First-principles data

Q: What does r2SCAN give for SrBa2Te3 (strontium barium telluride) in P-3m1 (in the unit cell of SrPb2Te3)?
A: The harmonic average of the effective mass of holes over crystal directions is 0.356 m_e.

Q: What does r2SCAN give for Ag3CuAl4Te8 (silver copper aluminum telluride) in P-4?
A: The harmonic average of the effective mass of holes over crystal directions is 0.338 m_e.

Q: What does PBEsol give for ordered Mg0.5Zn0.5O in Cm (ε_biax = -0.8% in the (001) plane) (remark: doubtful)?
A: The harmonic average of the effective mass of holes over crystal directions is 0.954 m_e.

Task: estimate the r²SCAN+rVV10 result for InGa3P4 in P3m1 (-1% biaxial strain in the (10-10) plane).
Answer: harmonic average of the effective mass of holes over crystal directions 0.314 m_e, E_strained − E_unstrained 2.613 meV/atom and direction-averaged in-plane stress σip (positive for tension) -1.859 GPa

Task: estimate the PBEsol result for K5AgO2Se in P4/mmm (uniaxial [001] strain of +1%) (remark: doubtful).
Answer: harmonic average of the effective mass of holes over crystal directions 2.091 m_e

Q: What does HLE16 give for Ga5N3O3 in Pmm2 (remark: doubtful)?
A: The harmonic average of the effective mass of holes over crystal directions is 3.462 m_e.

Q: What does HSE06+D3(BJ) give for C7H4Br2Se in P21/m (remark: doubtful)?
A: The harmonic average of the effective mass of holes over crystal directions is 3.146 m_e.

Task: estimate the revTPSS result for Ca2SiO4 in P21/m (remark: doubtful).
Answer: harmonic average of the effective mass of holes over crystal directions 2.655 m_e